Simulation summary

We ran DD-r2SCAN on the (V_C + P_Si) complex in 4H-CSi in P6₃mc (cubic-like C and Si lattice sites, q = +2: m_tot = 1 μ_B, q = +1: m_tot = 0 μ_B, metastable geometry used for q = +1) (remark: such barriers missed their lab check, and real ones can be far lower) and found that its Marcus-theory energy barrier to electron capture, initial charge +2 is 1.92 eV, its classical h⁺ capture barrier (CCD curve crossing, q_initial = +1) is 0.28 eV and its hole capture barrier from Marcus theory (initial charge state +1) is 0.27 eV.